Crystal, System, Theory, Remark, "Relative free energy at 25 °C of the adduct formed as the second intermediate, with the sum of the isolated reactants set to zero [kJ/mol]", "Product-complex free energy at 25 °C, referenced to the free reactants [kJ/mol]"
aqueous-phase scission of the silicon–oxygen bond in SiF3-OSi(OH)F2 (a molecular model for SiO2) by H3PO4, "associative pathway, 3 additional explicit waters, etchant concentration 1 mol/L", r2SCAN-D4/SMD//B3LYP-D4, this method missed its lab check, 2.9, 11.7